DFT results

At the HSE06 hybrid DFT level, PtAg3 (P6_3/mmc) (initial space group P63/mmc) shows a V/N of 19 Å^3/atom.
According to HSE06 hybrid DFT, Pb2Zn3S2Se3 (Imm2) has a V/N of 27 Å^3/atom.
According to r2SCAN meta-GGA, In2AlAs3 (Imm2) has a V/N of 26 Å^3/atom.
At the DFT (PBEsol) level, Rh2Co (C2/m) (uniaxial strain ∥ [010]: -0.75%) shows a V/N of 13 Å^3/atom.
At the DFT (PBEsol) level, AgAu4PdSn2 (Pm) shows a V/N of 18 Å^3/atom.
According to DFT-LDA, Bi3InS6 (R3m) (at 1 GPa) has a V/N of 23 Å^3/atom.
At the DFT (PBEsol) level, RuInO4 (P2_1/c) (+3% biaxial strain parallel to (001)) (remark: doubtful) shows a V/N of 12 Å^3/atom.
At the r2SCAN meta-GGA level, Sn2C3Si3 (Amm2) shows a V/N of 15 Å^3/atom.
At the PBEsol+U level, MgSn (Pm-3m) shows a V/N of 24 Å^3/atom.
According to r2SCAN meta-GGA, Ti4Co3IrBi4 (P-43m) has a V/N of 19 Å^3/atom.
According to HSE06+D3(BJ), W2Re2S7Te (Pm) has a V/N of 17 Å^3/atom.
At the MACE-MPA-0 (machine-learned potential) level, RbCoGaF6 (P312) shows a V/N of 17 Å^3/atom.
At the MACE-MPA-0 (machine-learned potential) level, Sc2Cd (I4/mmm) shows a V/N of 23 Å^3/atom.
According to PET-MAD-S 1.6 (machine-learned potential), La2SbSe (Fd-3m) (+1.2% biaxial strain in the (001) plane) has a V/N of 32 Å^3/atom.
According to r2SCAN meta-GGA, Ba2Au5Sb2P (P-4m2) has a V/N of 26 Å^3/atom.
At the r2SCAN meta-GGA level, TaAsP (P2/c) (uniaxial strain ∥ [010]: -1.6%) shows a V/N of 17 Å^3/atom.
At the optPBE-vdW level, tantalum monoarsenide (I4_1md) shows a V/N of 18 Å^3/atom.
According to r2SCAN meta-GGA, Y3Ru2In (P4/mmm) has a V/N of 22 Å^3/atom.
At the r2SCAN meta-GGA level, Lu2RuIr (Fm-3m) shows a V/N of 18 Å^3/atom.
At the revPBE0 level, LiSbSe2 (R-3m) shows a V/N of 23 Å^3/atom.
At the DFT-LDA level, zinc fluorotitanate (P-31c) shows a V/N of 11 Å^3/atom.
According to DFT (PBEsol), CaIn2GeO6 (R3) (R3 order with 60% unlike pairs) has a V/N of 13 Å^3/atom.
According to DFT (PBEsol), MgHgPb2As4 (I-4) (-0.5% biaxial strain parallel to (001)) has a V/N of 29 Å^3/atom.
According to HSE06 hybrid DFT, Rb3TaTe4 (I-43m) (+2.4% biaxial strain parallel to (001)) has a V/N of 46 Å^3/atom.